DFT results

Calculations on Nd3AlSe6 in Cmc21 with r2SCAN, on the structure from HSEsol, of the electrons alone, at long wavelengths yield an index of refraction computed with r²SCAN of 2.594 and a r²SCAN-calculated refractive index anisotropy Δn of 0.074.

In experiments on TiCaO3 (Pnma), the refractive index is 2.34 (perovskite, mean index) and the size of the birefringence is 0.017 (perovskite, at 589 nm). Calculations on orthorhombic TiCaO3 in Pnma, No. 62 with r2SCAN, on the structure from r2SCAN, of the electrons alone, at long wavelengths yield an index of refraction computed with r²SCAN of 2.375 and a r²SCAN-calculated refractive index anisotropy Δn of 0.014.

With r2SCAN, on the structure from r2SCANh, of the electrons alone, at long wavelengths, we obtain for CdSb2 in P41212 an index of refraction computed with r²SCAN of 3.483 and a r²SCAN-calculated refractive index anisotropy Δn of 0.121.